Calculations on WMoS₂Te₂ (P-3m1) with PET-MAD-S 1.6 (machine-learned potential) (remark: doubtful: it includes the strain energy of another functional's geometry) yield an E_f of -0.54 eV/atom. Calculations on Ni₂Co₃RuSi₄ (C2/m) with r2SCAN meta-GGA yield an E_f of -0.37 eV/atom. Calculations on NiSeTe (P213) with DFT-LDA yield an E_f of -0.29 eV/atom. With GGA-PBEsol, we obtain for CsAlSe₂ (C2/c) an E_f of -1.17 eV/atom. Calculations on MgMnCoPt (P-43m) with GGA-PBEsol yield an E_f of -0.19 eV/atom. With GGA-PBEsol, we obtain for Fe₅Pt₆Mn (Cmmm) an E_f of -0.22 eV/atom. With r2SCAN+D3(BJ), we obtain for C8H10Se4 (P21) an E_f of 0.03 eV/atom. With AM05, we obtain for Bi₃O₄Br (P4/mmm) an E_f of -1.20 eV/atom. With rev-vdW-DF2, we obtain for SnW2Se8 (P-3m1) an E_f of 0.07 eV/atom. Calculations on Ti₂Si₃C₅ (I-4m2) with MACE-MPA-0 (machine-learned potential) yield an E_f of -0.15 eV/atom. Calculations on MoIrSi (P-62m) with MACE-MPA-0 (machine-learned potential) yield an E_f of -0.47 eV/atom. With r2SCAN meta-GGA, we obtain for TiNbW₂Ru₄Co₈ (I4mm) an E_f of 0.01 eV/atom. With GGA-PBEsol, we obtain for MnAu₆Ag₂ (C2/m) an E_f of -0.05 eV/atom. With PET-OMat-S (machine-learned potential), we obtain for La₆InGe₂ (P-62m) an E_f of -0.54 eV/atom. With HSE06 hybrid DFT, we obtain for CoNi3 (P4/nmm) (remark: doubtful: the cell isn't fully relaxed) an E_f of -0.04 eV/atom. Calculations on Sr₂LiAl₇ (P-4m2) with DFT-LDA (remark: doubtful: it includes the strain energy of another functional's geometry) yield an E_f of -0.25 eV/atom.